Calculated properties

thermal-mode ALD of Ni2Al3, step 1 Ni(CO)4, step 2 Al(C2H5)3, on the Al-terminated Ni2Al3(10-11) growth surface, doses: 10 Pa for 2 s then 100 Pa for 10 s, with 5 s purges by a mean-field microkinetic model on RPBE//rev-vdW-DF2 (worse than guessing on published processes) (remark: this model missed its lab check; growth from the precursor alone may be false; the model has no sink for the precursor's carbon, so any that stays limits growth; no growth of Ni2Al3, with solid C favoured; that may be false, as this functional puts deposition too far uphill) → net growth per cycle (GPC) of Al at 100 °C 0.00 atoms/nm², net growth per cycle (GPC) of Ni at 100 °C 0.00 atoms/nm²
thermally driven ALD of NiAl on (100)-oriented, Al-terminated NiAl with the pulse sequence Ni(CH2CHCH2)2 → AlH3(N(CH3)3), doses: 10 Pa for 2 s then 100 Pa for 10 s, with 5 s purges by a mean-field microkinetic model on r2SCAN+rVV10//rev-vdW-DF2 (worse than guessing on published processes) (remark: this model missed its lab check; growth from the precursor alone may be false; the model has no sink for the precursor's carbon, so any that stays limits growth; saturation is unsure, as dense layers rebuild the surface; the cycles deposit an excess of the co-reactant's metal, off the film's composition, with solid AlN favoured; the co-reactant alone keeps depositing its own metal) → net growth per cycle (GPC) of Al at 400 °C 1.1e+06 atoms/nm², net growth per cycle (GPC) of Ni at 400 °C 0.99 atoms/nm²